First-principles data

Q: What does BEEF-vdW give for monoclinic Co4Fe4Pd3PtNi4 in C2/m (remark: doubtful: it includes the strain energy of another functional's geometry)?
A: The formation energy from the elements is 0.03 eV per atom.